Calculated properties

- amorphous InGaZnO4, In atom (neighbours O at 2.07, 2.08, 2.16, 2.21 and 2.29 Å; nearest metal Zn at 3.01 Å; 4.02 Å from the defect) at an O vacancy (charge +1; the missing O was bonded to 2 In and 2 Zn; nearest metals Zn at 1.9 Å, In at 2.1 Å, In at 2.4 Å, Ga at 3.0 Å and Zn at 3.4 Å): LAK on r2SCAN geometries (remark: a learned potential made the glass; it may ionize in a larger cell; this form is never the stable one in HSE06) l = 0 component of the spin population in the atom's PAW augmentation sphere 0.004 electrons, on-site p spin magnetisation within the PAW radius 0.000 electrons, l = 2 spin population in the atom's PAW augmentation sphere 0.000 electrons